Simulation summary

When FeYSr2O6 (Fm-3m) is calculated with MACE-MPA-0+D3(BJ) (machine-learned potential), the lowest optical phonon at the zone centre (negative if imaginary) is -141.7 cm⁻¹.
We ran r2SCAN+D3(BJ) on C12H4Br4O2 (P21/c) (at 4 GPa) and found that its lowest optical phonon at the zone centre (negative if imaginary) is 47.61 cm⁻¹.
We ran rVV10 on C18H10F2N2O4 (P-1) (at 1 GPa) and found that its lowest optical phonon at the zone centre (negative if imaginary) is 64.84 cm⁻¹.
When In2CuAgSe4 (I-42m) is calculated with MACE-MPA-0 (machine-learned potential), the lowest optical phonon at the zone centre (negative if imaginary) is 37.16 cm⁻¹.
We ran GGA-PBEsol on Mn2FeGa (P4/mmm) and found that its lowest optical phonon at the zone centre (negative if imaginary) is 152.8 cm⁻¹.
When PdNiAg2Cs2Se4 (Pmm2) is calculated with GGA-PBEsol, the lowest optical phonon at the zone centre (negative if imaginary) is -54.83 cm⁻¹.
When Ti3MoCu2 (P-3m1) is calculated with PET-OMat-S (machine-learned potential), the lowest optical phonon at the zone centre (negative if imaginary) is 93.95 cm⁻¹.
When PbGe3 (R3m) is calculated with PET-OMAD-S (machine-learned potential), the lowest optical phonon at the zone centre (negative if imaginary) is 21.94 cm⁻¹.
We ran GGA-PBEsol on Al4GaAs2Sb3 (I-4m2) and found that its lowest optical phonon at the zone centre (negative if imaginary) is 49.08 cm⁻¹.
When C10H9NO2 (P21) is calculated with rVV10, the lowest optical phonon at the zone centre (negative if imaginary) is 35.46 cm⁻¹.
When Bi2Sb2SeTe5 (Cm) is calculated with PET-MAD-S 1.6+D3(BJ) (machine-learned potential), the lowest optical phonon at the zone centre (negative if imaginary) is 16.70 cm⁻¹.
We ran GGA-PBEsol on Ba2CoLiN (P4/mmm) and found that its lowest optical phonon at the zone centre (negative if imaginary) is 20.69 cm⁻¹.